{"compound": "(0001) LaF3 surface", "system": "reaction La(C2H5)2* + F* → La vacancy + LaF(C2H5)2(g) at a top La atom (originally bonded to 9 F), 1.33 nm² slab cell", "method": "rev-vdW-DF2//r²SCAN+rVV10", "remark": "not checked against measurements; a state may be metastable", "desorption energy of the etch product [eV]": 4.86}
{"compound": "In-doped tetragonal (P42/nmc) ZrO2 with In on 6.25% of cation sites and compensating vacancies on 1.56% of O sites", "system": "ε_xx = ε_yy = 0% referred to the polar phase's (001) plane, this phase's own lowest-energy orientation, one SQS realization, Zr30In2O63", "method": "LDA", "remark": "not checked against measurements", "mean optical permittivity": 5.50}
{"compound": "polar o-HfO2 with 12.5% of the cations replaced by Nd and 3.12% of the O sites left vacant as compensation", "system": "fully relaxed, single Hf28Nd4O62 SQS", "method": "HSE06 on r²SCAN+rVV10 geometries", "remark": "not checked against measurements; the polar phase is strongly distorted; 4f levels left out", "calculated band gap (counting any defect levels) [eV]": 5.6}
{"compound": "4-formula-unit SrTiO3 perovskite supercell with 1 Zr substituted for Ti", "system": "epitaxial (001) film, +1% misfit strain, single-domain P1 phase, pseudocubic frame with a ≤ b, at 0 K and constant strain", "method": "LDA", "remark": "the same calculation in r2SCAN+rVV10 missed its lab check; for one orientation of the dopants; seems to include a switch that may be irreversible; the cell is polar, so this may be a frozen ferroelectric's response; omits the quantum motion that keeps real SrTiO3 non-polar", "permittivity between fields of ±1 MV/cm (normal to the film)": 163, "polarization induced by 1 MV/cm (normal to the film, in the stiffer sense) [μC/cm²]": 4.59, "energy density stored at 1 MV/cm (normal to the film, in the stiffer sense) [J/cm³]": 2.18}